α-In2Se3/α-In2Se3 bilayer (top layer fourfold side up, bottom layer fourfold side down) undergoing interlayer translation from AbBcA BaCcB to AbBcA CbAaC, compressive normal stress of 8 GPa across the layers, letters run bottom to top, capital letters denote anions by rev-vdW-DF2 (remark: not checked against measurements; a layer's own planes slip at some shifts, so it may keep its form only by symmetry; the stacking is a saddle in r2SCAN+rVV10 once the layers' own planes may shear) => cell parameter a (kept at the isolated-layer value) 4.057 angstrom
3-layer stack of BN in Ab Ca Ac stacking, stacking order: bottom → top, anions: uppercase by r2SCAN+rVV10 => cell parameter a (kept at the isolated-layer value) 2.498 angstrom
5-layer stack of WSe2 in AbA BcB CbC BcB CaC stacking, stacking order: bottom → top, anions: uppercase by r2SCAN+rVV10 => cell parameter a (kept at the isolated-layer value) 3.303 angstrom
vdW stack of 4 MoS2 monolayers in AbA/CaC/AbA/BcB registry, stacking order: bottom → top, anions: uppercase by rev-vdW-DF2 (remark: not checked against measurements) => cell parameter a (kept at the isolated-layer value) 3.163 angstrom, E_b per interface 22.65 meV Å⁻², Δφ (electrostatic potential in vacuum, above minus below) -63.1 mV, 2D electric polarization along the upward surface normal -0.559 pC/m